DFT results

## Y2Au2Pb, (100) film, about 8 Å thick
DFT-PBEsol results
work function: 3.59 eV

## tetragonal thorium germanide Th2Ge (101) surface (I4/mcm), 4.6 Å film
DFT-PBEsol results
work function: 3.40 eV

## intermetallic Pd2InAl, (110) thin film, about 9 Å thick, with Hf for the outermost Al
WC results
work function: 4.18 eV

## trigonal intermetallic Co2PtNiCu4 (11-20) surface (P3m1), 5.1 Å film
DFT-r2SCAN results
work function: 4.58 eV

## monoclinic intermetallic CoPd2 (001) surface (C2/m), 17.8 Å film
DFT-PBEsol results
work function: 4.89 eV

## cubic intermetallic TaCo2Al (110) surface (Fm-3m), 4.2 Å film
DFT (LDA) results
work function: 4.42 eV

## orthorhombic intermetallic TiAl2 (010) surface (Pmmn), 5.6 Å film
DFT (LDA) results
work function: 4.01 eV

## intermetallic Au8Ag3, (100) thin film, about 13 Å thick ({510} on the underlying cubic axes)
TM results
work function: 4.81 eV

## monoclinic intermetallic PtPdZn4 (100) surface (C2/m), 12.2 Å film
DFT-HSE06 results
remark: doubtful
work function: 3.79 eV

## hexagonal intermetallic UNi2 (10-10) surface (P63/mmc), 4.2 Å film
DFT-r2SCAN results
work function: 3.69 eV

## intermetallic RhPt5, (100) thin film, about 10 Å thick, with Pd for the outermost Pt
DFT-r2SCAN results
work function: 5.04 eV

## intermetallic Sr2PdIn2, (001) thin film, about 11 Å thick (on the ordered crystal's own axes), with Sn for the outermost In
TASK results
work function: 2.84 eV

## tetragonal intermetallic Ba3LaAg4 (110) surface (P4/mmm), 13.9 Å film
DFT-HSE06 results
work function: 2.42 eV

## monoclinic Ti4HfC2N3 (001) surface (C2/m), 9.7 Å film
DFT-PBEsol results
work function: 3.81 eV

## tetragonal intermetallic Nb5VW4 (101) surface (P4/mmm), 12.5 Å film
vdW-DF3-opt1 results
work function: 4.06 eV

## tetragonal titanium telluride Ti5Te4 (101) surface (I4/m), 13.8 Å film
vdW-DF3-opt1 results
work function: 3.88 eV

## BaPdGa (P213), (110) surface, 9.6 Å film
DFT (LDA) results
work function: 1.67 eV

## monoclinic intermetallic Sr3Au2Sn2 (001) surface (C2/m), 7.6 Å film
DFT-HSE06 results
work function: 3.19 eV

## HfTaSi2C4 (P3m1), (11-20) surface, 4.9 Å film
rMS-RPBEl results
work function: 3.58 eV

## CoNi2B (Cmcm), (110) surface, 5.2 Å film
r2SCAN+SOC results
remark: doubtful
work function: 4.78 eV

## tetragonal intermetallic Ba3Mg2 (110) surface (P4/mmm), 6.0 Å film
DFT-r2SCAN results
work function: 2.35 eV

## orthorhombic intermetallic TiIr2 (010) surface (Cmmm), 17.7 Å film
optB88-vdW results
work function: 4.62 eV

## orthorhombic palladium indium arsenide Pd3In2As (100) surface (Cmc21), 5.8 Å film
DFT-HSE06 results
remark: doubtful: the cells may differ in a second way, such as a distortion that only some of them made, so their differences needn't come from the stated change
work function: 4.42 eV

## VPd11 (Cmmm), (010) surface, 17.4 Å film
r2SCAN+SOC results
work function: 4.93 eV